RPBE predicts that Zr adatom at a close-packed Ir(100) step (remark: the same calculation in r2SCAN+rVV10 missed its lab check on barriers) has a hop barrier on the terrace at the top of the step of 0.950 eV, an energy barrier for hops parallel to the step, at its lower edge of 0.644 eV, an activation energy for hopping down over the step edge, starting at the upper edge of 1.612 eV, a Schwoebel barrier for hopping over the step edge (descent saddle less terrace saddle) of 0.817 eV, an E$_a$ for step descent by exchange (initial state at the upper step edge) of 1.380 eV and an Ehrlich–Schwoebel barrier for exchange (step-descent saddle energy minus terrace saddle energy) of 0.585 eV.